Simulation summary

We ran BEEF-vdW on rescaled rev-vdW-DF2 geometries on B_ad on PtSi(011) (Si termination) (axes b < a < c, 1.3 B atoms/nm², most stable site) (remark: the same calculation in rev-vdW-DF2 missed its lab check on pure metals; metastable, as a structure with a displaced host atom lies lower) and found that its adsorption energy (B taken from gaseous BH3 minus 3/2 H2, negative if exothermic) is 0.52 eV.
When the reaction GaCl(g) → GaCl* (adsorption of a growth species) on clean c(4×4)β surface of AlAs(001) (1.28 nm² supercell) is calculated with rev-vdW-DF2//r2SCAN+rVV10 (remark: not checked against measurements; a bond of the slab itself opens), the adsorption energy (negative if bound) is -0.78 eV.
We ran rev-vdW-DF2 on atomic C on the Mo(100) surface (1.3 C atoms/nm², most stable site) (remark: this method missed its lab check on pure metals) and found that its adsorption energy (C taken from gaseous CH4 minus 2 H2, negative if exothermic) is -0.26 eV.
When atomic B on the stepped (10-15) facet of Ru (lowest-energy site at a coverage of 1.0 B/nm²) is calculated with BEEF-vdW on rescaled rev-vdW-DF2 geometries (remark: the same calculation in rev-vdW-DF2 missed its lab check on pure metals), the adsorption energy (B taken from gaseous BH3 minus 3/2 H2, negative if exothermic) is -1.59 eV.
When atomic N on the ferromagnetically ordered Ni(111) surface (lowest-energy site at a coverage of 2.1 N/nm²) is calculated with BEEF-vdW on rescaled rev-vdW-DF2 geometries (remark: the same calculation in rev-vdW-DF2 missed its lab check on pure metals), the adsorption energy (N taken from gaseous NH3 minus 3/2 H2, negative if exothermic) is 0.84 eV.
When the reaction Sb2(g) → Sb2* (adsorption of a growth species) on H/InP(001)-(2×2) (all dimers bearing one H, surface cell of 1.39 nm²) is calculated with HSE06-D3(BJ)//r2SCAN+rVV10 (remark: not checked against measurements), the adsorption energy (negative if bound) is -1.61 eV.
When atomic N on the Si-terminated C49-TiSi2(021) surface (axes a < c < b, 1.2 N atoms/nm², most stable site) is calculated with BEEF-vdW on rescaled rev-vdW-DF2 geometries (remark: the same calculation in rev-vdW-DF2 missed its lab check on pure metals; the real surface would probably be partly covered by its own adatoms), the adsorption energy (N taken from gaseous NH3 minus 3/2 H2, negative if exothermic) is -0.31 eV.
We ran RPBE-D3(0) on r2SCAN+rVV10 geometries on one O2 molecule on free-standing monolayer 1H-MoS2 with one Mo vacancy (remark: r2SCAN+rVV10 missed its lab check on the few such cases measured; the molecule can also react with the sheet) and found that its adsorption energy (in its physisorption well, negative if bound) is -0.081 eV.
When one CO molecule on a suspended h-BN monolayer with an H-passivated 13-atom hole (three rings sharing one B), one H on each of its 9 rim atoms is calculated with RPBE-D3(0) on r2SCAN+rVV10 geometries (remark: r2SCAN+rVV10 missed its lab check on the few such cases measured), the adsorption energy (in its physisorption well, negative if bound) is -0.201 eV.